crystal, symmetry, functional, remark, formation energy [eV/atom]
CdSn3O4, Amm2, vdW-DF2, -, -1.4
ordered Rb0.5K0.5CaP, P4mm, vdW-DF3-opt2, doubtful: it includes the strain energy of another functional's geometry, -0.9
ordered TlGaS1.5Se0.5, Cm, PBEsol, doubtful: it includes the strain energy of another functional's geometry, -0.5
BaSeBr, Immm, MS2, doubtful: it includes the strain energy of another functional's geometry, -2.0
Ba2AgAs, R3m, TPSS, doubtful: it includes the strain energy of another functional's geometry, -0.7
Cs2AuPbF6, Fm-3m, LAK, doubtful: it includes the strain energy of another functional's geometry, -2.4
Ti4ZnC2Sb, P-6m2, r2SCAN, -, -0.7
Nb2Ta2GeSi, P4mm, optB86b-vdW, -, -0.4
W3N, P6322, PBEsol, -, -0.1
BaSrCaFeSe6, F-43m, LDA, doubtful: it includes the strain energy of another functional's geometry, -1.0
BaAuSn, P-6m2, OFR2, -, -0.7
Sc3CoAl3Ge2, P-62m, PBEsol, -, -0.8
ordered Au2Te0.5Se2.5, I4/m, HSE06, -, 0.1
ScPt2Zn3, P6/mmm, TM, -, -0.6
BaCu2B2, I4/mmm, OFR2, doubtful: it includes the strain energy of another functional's geometry, 0.2
ordered SrAg3Al1.5Ga0.5, P-6m2, LDA, doubtful: it includes the strain energy of another functional's geometry, -0.3